Computed values

r2SCAN+rVV10 predicts that monoclinic BiCrBr6 (C2) has a net magnetization of 0.38 μB/atom.

HISS predicts that Fe7Ni3 (C2/m) (-1% uniaxial strain along [001]) (remark: doubtful: the cells may be in different spin or electronic states, so their differences needn't come from the stated change) has a net magnetization of 2.26 μB/atom. Experiment gives unstrained Fe0.7Ni0.3 (alloy, fcc, Fm-3m) a saturation moment per atom of 1.16 μB (powder, 5 K, 5 μm single-crystal particles, magnetization curve extrapolation).

r2SCAN+rVV10 predicts that monoclinic MgMn2Cl6 (C2/m) (remark: not the ground state) has a net magnetization of 1.11 μB/atom.

PBEsol+SOC predicts that NdCuCoP2 (I-4m2) has a net magnetization of 0.62 μB/atom.